{"formula": "Ga5As4Sb", "sg": "Imm2", "xc": "GFN1-xTB (tight binding)", "remark": "without LO-TO splitting", "maximum zone-center phonon frequency (no LO-TO splitting) [cm^-1]": 230}
{"formula": "Mo", "case": "+1.6% biaxial (111) strain at constant perpendicular cell length", "xc": "revTPSS", "resistivity–mean free path product in the basal plane [10⁻¹⁶ Ω m²]": 6.307, "ρ_0λ along c [10⁻¹⁶ Ω m²]": 6.369, "energy difference ΔE with respect to the unstrained lattice [meV atom⁻¹]": 15.53, "avg. in-plane stress (+ = tension) [GPa]": 9.557}
{"formula": "LaAg4Al2", "sg": "I4/mmm, #139", "xc": "rMS-RPBEl", "enthalpy of formation [eV/atom]": -0.32}
{"formula": "CaLaAgGa", "sg": "F-43m, #216", "xc": "HSE06", "density of states N(E) averaged over approximately E_F ± 0.2 eV [states/eV per atom]": 0.515, "average Fermi velocity [10⁵ m/s]": 5.282, "Hill shear modulus [GPa]": 23.97, "Hill-averaged Young's modulus [GPa]": 61.60, "C11 [GPa]": 67.79, "C12 [GPa]": 37.75}
{"formula": "Y2AlInO6", "sg": "Cm, #8", "case": "ε_biax = -1% in the (100) plane", "xc": "r²SCAN+rVV10", "V/N [Å3/atom]": 12.5}
{"formula": "TaMo7", "sg": "P4/mmm, #123", "xc": "r²SCAN", "electrical resistivity at 300 K [μΩ-cm]": 7.0}
{"formula": "YZr2N3", "sg": "I4/mmm, #139", "xc": "HSE12", "calculated band-gap energy [eV]": 0.00}
{"formula": "ZnLaPtAu", "sg": "R3m, #160", "case": "using the MgLaPtAu cell parameters", "xc": "HSE06", "calculated band-gap energy [eV]": 0.00}